PBEsol on r2SCAN geometries gives zinc interstitial in amorphous SiBCN with 8% hydrogen (lowest-energy site per supercell, averaged over supercells) (remark: not checked against measurements; the glass is a bond-switching model; the guest binds to a flaw of the glass in some cells; charge or spin leaves the guest in some cells; this method may prefer other sites; a charge between them is left out, as it didn't stay on the guest) an E(+2/0) - E_VBM of 0.19 eV.
rev-vdW-DF2 on r2SCAN+rVV10 geometries gives the reaction Si-O + H2S → Si-SH + H-O of one molecule with one Si-O bond in porous OSG (SiCOH) network of composition Si27C18O45H54 with three Si atoms for every two methyl groups (single 1.61 Å bond picked for low TS energy, attacked Si 4-fold coordinated by O, leaving O 2-fold coordinated by Si, bond angle at that O 146°) (remark: not checked against measurements; the glass is a bond-switching model) a reactant complex energy with respect to the isolated molecule and the empty glass of -0.37 eV.